Computed values

Crystal	Space group	System	Functional	Strong-absorption onset (α = 10 μm⁻¹) [eV]	589 nm reflectivity [%]	Index of refraction at 589 nm	k at 589 nm	Index of refraction at 193 nm	k at 193 nm
As1 Li1 S1 Se1	Cm	(100) biaxial strain, ε = -0.5%	HSE06	0.955	42.39	3.431	2.047	2.424	1.462
Li3AsO4	P-43n	-3% biaxial strain in the (001) plane	HSE06	6.997	6.090	1.655	0.000	1.918	0.002